{"formula": "UNpBr6", "sg": "C2/m, monoclinic", "xc": "r2SCAN+rVV10", "sizes of spin moments (with spin-orbit coupling, U) [μB]": 2.64, "sizes of spin moments (with spin-orbit coupling, Np) [μB]": 3.62}
{"formula": "Fe2RhIr9", "sg": "P4/mmm, tetragonal", "xc": "DFT (r2SCAN)", "field gradient Vzz (Fe) [×10²¹ V/m²]": 0.29, "field gradient's asymmetry (Fe)": 0.86}
{"formula": "La2MgNi16", "sg": "R3m", "xc": "DFT (r2SCAN)", "field gradient Vzz (Mg) [×10²¹ V/m²]": 1.13, "field gradient's asymmetry (Mg)": 0.00, "quadrupole coupling size (Mg) [MHz]": 5.45, "highest NQR line (Mg) [MHz]": 1.63}
{"formula": "LaYCuZn", "sg": "P4mm, tetragonal", "xc": "DFT (r2SCAN)", "site moments (La) [μB]": 0.08}
{"formula": "FeInO2Cl2", "sg": "Pmm2, orthorhombic", "xc": "r2SCAN+U+rVV10 shifted to the HSE06 gap", "refractive index at 589 nm (along a)": 2.11, "refractive index at 589 nm (along b)": 2.04, "refractive index at 589 nm (along c)": 2.02}
{"formula": "TiPd4Sn", "sg": "C2/m, monoclinic", "xc": "DFT (r2SCAN)", "shear modulus [GPa]": 40.1, "Young's modulus [GPa]": 111, "Poisson ratio": 0.39, "density [g/cm³]": 10.4, "hydrostatic bulk modulus [GPa]": 162, "universal anisotropy index": 2.4}
{"formula": "PuZrF7", "sg": "P21, monoclinic", "xc": "r2SCAN+U", "volume [Å³ per atom]": 16.9}
{"formula": "Rb3Ce2NdS6", "sg": "C2/m, monoclinic", "xc": "r2SCAN+rVV10", "site moments without the 4f moments of Nd (Ce) [μB]": 0.99}